Simulation summary

Compound; Symmetry; System; Theory; Remark; net magnetic moment μ [μ_B/atom]; experiment
Ru2CoAg; P3m1; (11-20)-oriented surface, film thickness 5.4 Å; r²SCAN; -; 0.76; -
CrSCl; P3m1; sheet, 3 layers; r2SCAN+rVV10; -; 1.00; -
Zr2Ti2CrN5; I4mm; (110)-oriented surface, film thickness 6.6 Å; r²SCAN; not the ground state; 0.30; -
Fe5Ge3; Im-3m; -; TM; -; 0.50; Fe5Ge3 (B8_2, P63/mmc): saturation moment per atom = 1 μB (0 K)
MoCoNi; P3m1; -; GGA-PBEsol; -; 0.28; -
HfTi2CrC4; C2/m; (010)-oriented surface, film thickness 7.7 Å; LDA; -; 0.07; -
Ti4NiZn; P4/mmm; (110) surface, 6.3 Å film; GGA-PBEsol; -; 0.36; -
ScCr2Te4; C2/m; (001)-oriented surface, film thickness 6.1 Å; PBEsol+SOC; -; 0.35; -